| Crystal | Space group | Case | Functional | Remark | Result |
|---|---|---|---|---|---|
| amorphous In-Ga oxide (In:Ga = 1:2) | - | O atom (neighbours In at 2.04 Å (which has 4 O), In at 2.11 Å (4 O), In at 2.24 Å (6 O); 3.38 Å from the defect) at an O vacancy holding one H (charge 0; as H on metal; the missing O was bonded to 1 In and 2 Ga; nearest metals Ga at 1.8 Å, In at 2.2 Å, Ga at 2.3 Å, Ga at 3.3 Å and Ga at 3.7 Å) | r2SCAN meta-GGA | a learned potential made the glass; this form is never the stable one in HSE06 | integrated s spin density within the atom's PAW sphere 0.008 electrons; l = 1 projected spin population in the atom's PAW augmentation sphere 0.097 electrons |
| AlN(10-10) (clean surface) | - | surface Al atom (bonded to H and 3 N; 0.1 Å above the adsorbate-free surface's top heavy atom; one of 2 alike) beside reacted trisilylamine (split into H7NSi3 (on N) and 2 × H (on Al)), areal coverage of 1.08 per square nanometer | r2SCAN ΔSCF on r2SCAN+rVV10 geometries | its lab check passed, but had no case like this; other products may be lower | ΔBE(Al 2p3/2) vs. the substrate peak 0.37 eV; initial-state component of the Al 2p3/2 binding energy shift with respect to the substrate line 0.21 eV; screening component of the substrate-referenced aluminum 2p3/2 binding-energy shift 0.16 eV |
| reaction Mo((CH3)3CN)2Cl* + Al(CH3)3Cl* → Mo((CH3)3CN)2(CH3)Cl* + Al(CH3)2Cl* on Mo(110) | - | - | optB88-vdW//rev-vdW-DF2 | the same calculation in rev-vdW-DF2 missed its lab check; a pose with a barely broken bond is lower; the path may rise further; a lower minimum lies just before the saddle; only an estimate, as no saddle converged; further bonds break past the saddle | activation energy Ea (reference: reactants adsorbed separately) 0.42 eV |
| amorphous In2O3 | - | O atom (bonded to 3 In; 1.76 Å from the defect) at interstitial H (charge -1; as a hydroxyl; nearest metals In at 2.4 Å, In at 2.6 Å, In at 2.6 Å, In at 2.9 Å and In at 2.9 Å) | LAK on r2SCAN geometries | such values missed their lab check; a learned potential made the glass; it may ionize in a larger cell; metals trap two of the electrons, and in HSE06 such forms are almost never as stable as charge +1; includes a lasting rearrangement of the glass | ¹⁷O quadrupole coupling constant (C_Q) 4.85 MHz |
| amorphous oxide of Ga and Zn in the atomic ratio 2:1 | - | Zn atom (bonded to 4 O; to 5 O without the defect; 2.46 Å from the defect) at an O vacancy holding two H (charge 0; as two H on metals; the missing O was bonded to 2 Ga and 2 Zn; nearest metals Ga at 2.2 Å, Ga at 2.4 Å, Zn at 2.5 Å, Zn at 2.6 Å and Ga at 3.6 Å) | HSE06 on r2SCAN geometries | such values missed their lab check; a learned potential made the glass | C_Q (e²qQ/h) of ⁶⁷Zn -25.3 MHz |
| reaction [Ce(C2H7O7P2)(H2O)6]²⁺ ⇌ [Ce(C2H6O7P2)(H2O)6]⁺ + H⁺ in aqueous solution | - | ligand, in any protonation state: 1-hydroxyethane-1,1-diphosphonate | r2SCAN-D4/SMD//B3LYP-D4 with no outer waters and a literature proton hydration energy | the same calculation in ωB97M-V/SMD missed its lab check; the method's mean absolute error on like measurements is 4.0 log units; Ce's f orbital was held fixed, which can move it by several kJ/mol | negative base-10 logarithm of the acid dissociation constant at 25 °C -1.2 |
| amorphous oxide of Ga and Zn in the atomic ratio 1:1 | - | O atom (neighbours Ga at 1.91 Å (which has 4 O), Zn at 1.96 Å (3 O), Zn at 2.07 Å (4 O), Zn at 2.14 Å (4 O); 3.06 Å from the defect) at an O vacancy with one H 2.2 Å away (charge -1; as H on metal; the missing O was bonded to 1 Ga and 3 Zn; the metals nearest to the vacant site are Ga at 1.5 Å, Zn at 1.7 Å, Zn at 1.8 Å, Zn at 2.0 Å and Ga at 3.3 Å) | r2SCAN meta-GGA | such values missed their lab check; a learned potential made the glass; metals trap two of the electrons | ¹⁷O quadrupole coupling constant (C_Q) 1.74 MHz; EFG tensor asymmetry 0.36 |
| an SnS-type monolayer of Ge2SSe (Ge and S above, Ge and Se below) | - | uniform polarization reversal at fixed lattice | r2SCAN+rVV10 | not checked against measurements; the gap closes away from the polar form, so it's sensitive to the k-mesh | FE switching barrier height 594.57 meV per 4-atom cell |
| rutile SnO2 | - | Ga_Sn-Sb_Sn, global-minimum configuration found for each charge state | HSE06 hybrid DFT | the supercell may bias an open shell's anisotropy; not checked against measurements | (+1/0) charge transition level above the VBM at -1.5% hydrostatic volume change 0.350 eV; (+1/0) charge transition level above the VBM at +1.5% hydrostatic volume change 0.397 eV; defect level E(+1/0) − Ev, (001) biaxial strain of -2% 0.352 eV; defect level E(+1/0) − Ev, (001) biaxial strain of +2% 0.404 eV; ε(+1/0) − E_VBM under [100] uniaxial stress at -1% strain 0.374 eV; ε(+1/0) − E_VBM under [100] uniaxial stress at +1% strain 0.378 eV |
| elementary step MoOCl4* → MoCl4* + O* on the Si termination of tetragonal MoSi2(112) at 6.5 nm⁻² Cl precoverage | - | surface cell area 1.24 nm² | harmonic transition-state theory on RPBE//rev-vdW-DF2 | the surface itself rearranges; the layer rearranges into a higher form than its reference, and a lower one may exist; may include a further rebuilding of the surface; the barrier may be far too high, as the top wasn't joined to the reactant; any barrier to entering the layer is left out; no saddle, as the path falls straight to the products; may be too fast, as any rise to the separated fragments isn't counted | log10 of the unblocked reaction probability per gas-surface encounter at 300 °C (no blocking by the layer) -26.0 |
| TaN | Fm-3m, cubic | unsupported 1.14-nm-thick nanosheet with (111) faces, made, 9-layer slab, Ta-terminated on both sides | RPBE on rescaled r2SCAN geometries | this method missed its lab check on elements' work functions | electron work function 4.76 eV |
| the aqueous cleavage of the Si-O bond of Si(C2H5)(CH3)2-OSiH3 (a cluster model of a silylated oxide or low-k film) by water (helped by H3PO4) | - | 3 further explicit waters, etchant at 1 mol/L, direct path with no adduct | ωB97M-V/C-PCM//B3LYP-D4 | this method missed its lab check | ΔG(separated reactants → reactant complex) at 25 °C 24.2 kJ mol⁻¹; activation free energy with respect to the isolated reactants at 25 °C (Si–O scission with new Si–O bond formation and 2 H transfers) 110.7 kJ mol⁻¹; Gibbs free energy change from the separated reactants to the product complex at 25 °C 32.9 kJ mol⁻¹ |
| As-doped β-Ga2O3 (C2/m, 4.17% of Ga sites substituted, 1.6×10²¹ cm⁻³) | - | r2SCAN cell dimensions of the dopant-free crystal, periodic neutral dopants on 6-coordinate sites with O ligands, local point group m, spin-orbit effects excluded | HSE06 on r2SCAN geometries | not checked against measurements; another form is close in energy, and other methods may prefer it | calculated E_LUMO − E_HOMO of the doped cell over the sampled k-points 2.476 eV |
| α-Al2O3 | R-3c, rhombohedral | C_O-Si_Al, charge +1, C1 symmetry, atom: the defect's Si, with 5 O and 1 C as neighbours | r2SCAN meta-GGA | - | ωE (stiffest axis, all other atoms clamped) 632 1/cm; Einstein wavenumber along the intermediate principal axis (all other atoms fixed) 472 1/cm; Einstein wavenumber along the softest principal axis (all other atoms fixed) 441 1/cm |
| amorphous In-Ga-Zn oxide (In:Ga:Zn = 2:3:1) | - | O atom (bonded to 2 Ga and 1 Zn; 3.62 Å from the defect) at an O vacancy (charge 0; the missing O was bonded to 3 In; nearest metals In at 1.8 Å, In at 2.0 Å, In at 2.5 Å, Zn at 3.4 Å and Ga at 3.5 Å) | HSE06 on r2SCAN geometries | such values missed their lab check; a learned potential made the glass | ¹⁷O quadrupole coupling constant (C_Q) 5.20 MHz |
| (100) face of MgO with no adsorbed species | - | one impact of a neutral 25 eV H atom, incident along the normal, aimed at a point 0.1 Å from the highest Mg atom, on a line that passes 0.10 Å from Mg at the top and 0.09 Å from O 2.1 Å below the top, slab at 0 K | r2SCAN molecular dynamics | not checked against measurements; the pseudopotentials make the closest collision's repulsion too high; one trajectory, not a mean | kinetic energy retained by the reflected hydrogen 21.62 eV; energy ratio E1/E0 of the scattered H projectile 86.5 %; exit angle of the scattered H from the surface normal 26 degrees; scattering angle of reflected H relative to the incident direction 154 degrees |
| gaseous Zr(OMe)3(SMe) | - | name: (methanethiolato)trimethoxozirconium | G0W0@ωB97X-D3(BJ)//ωB97X-D3(BJ) | not checked against measurements | BE of occupied level 13 (levels counted from the highest, degeneracies grouped) 21.9 eV; BE of occupied level 14 (levels counted from the highest, degeneracies grouped) 23.6 eV; BE of occupied level 15 (levels counted from the highest, degeneracies grouped) 29.9 eV; BE of occupied level 16 (levels counted from the highest, degeneracies grouped) 37.1 eV |
| reaction N2H4* → 2 NH2* on Ru(0001) precovered with 1.3 cod per nm² | - | 1.59 nm² cell, cod: 1,5-cyclooctadiene | RPBE//rev-vdW-DF2 | not checked against measurements | surface reaction energy ΔE, each adsorbate in its own cell -1.67 eV |
| •N≡Ga3 dangling bond with an added F, near the interface of Al2O3 on GaN(0001) | - | 1.2 Å into the GaN from its (000-1) nitrogen-face interface with Al2O3 (interface 2) | HISS | one site in one model; the site was built around H, so may be tight; a lower structure may be missing; the passivant doesn't stay bonded at the defect; the defect moves or rebonds away from this site; its depth differs with its charge; not checked against measurements | energy required to remove the F atom to a free neutral atom at fixed defect charge -1 3.23 eV; F removal energy referenced to the free atom at EF = (Ec + Ev)/2 of GaN (positive if bound) 3.23 eV; energy released on binding a free F atom with the Fermi level at the bottom of the GaN conduction band 5.14 eV |
| Si vacancy near the interface in a HfO2/SiO2/Si(110) stack | - | in Si, 6.5 Å from interface 1 (upper Si(110) face in contact with SiO2), site coordinated by 4 Si | HISS | one site in one model; a nearby site is lower; a lower state of another sort isn't counted; a broken-symmetry spin state; the same calculation in HSE06 missed its lab check | thermodynamic transition level ε(+1/0) relative to the Si valence band maximum 0.26 eV; thermodynamic transition level ε(0/-1) relative to the Si valence band maximum 1.08 eV |
| amorphous indium gallium zinc oxide with an atomic ratio of In:Ga:Zn = 1:4:1 | - | H atom (of a hydroxyl; nearest O at 1.014 and 1.55 Å; its O has Ga at 1.85 Å (which has 4 O), Ga at 2.10 Å (5 O), In at 2.37 Å (5 O)) at interstitial H (charge -1; as a hydroxyl; nearest metals Ga at 2.2 Å, Ga at 2.7 Å, Ga at 2.7 Å, Ga at 2.8 Å and In at 3.0 Å) | LAK on r2SCAN geometries | such values missed their lab check, which had only other elements; a learned potential made the glass; metals trap two of the electrons, and in HSE06 such forms are almost never as stable as charge +1; includes a lasting rearrangement of the glass | ²H NMR quadrupolar coupling parameter C_Q 0.164 MHz; EFG tensor asymmetry 0.09 |
| α-quartz SiO2 | - | P_Si-P_Si, overall spin moment 1 μB when the defect charge is +1, 0 μB when it is 0 | HISS | one charge is never the lowest (negative U); such values missed their lab check | Eem for electron capture at q = +1 (vertical, if radiative) 1.87 eV; vertical photoionisation energy for electron release from charge state 0 6.75 eV; vertical transition energy for radiative hole capture, initial charge state 0 2.22 eV; vertical hole photoionization energy of the defect in charge state +1 7.10 eV |
| Si dangling bond (Si₂Ge back-bonds) near the interface of HfO2/SiO2 with Si0.75Ge0.25(001) strained to the Si lattice | - | 0.4 Å into the Si0.75Ge0.25 from interface 1, the upper (001) face of Si0.75Ge0.25 against SiO2, total charge 0, reaction: Si• + NH3 → Si-NH2 + H | LC-ωPBE | one path at one site in one model; the bonds that change differ from those named; the released atom ends up bonded, not free; not checked against measurements | forward activation energy 1.31 eV |
| initially clean Cu(110) with 16.7 N atoms added per nm² | - | recoil ejection of N from the surface, PKA: N with 4 N–Cu bonds to the surface, depth from topmost atom: 0.05 Å, direction: outward normal, cell: 0.72 nm², temperature: 0 K | r2SCAN meta-GGA | - | mean length of its N–Cu bonds with the surface prior to the kick 1.82 Å; q(N) of the kicked atom (Bader partitioning, before recoil) -1.14 e; pre-recoil average Bader net charge of the copper atoms bonded to it 0.54 e |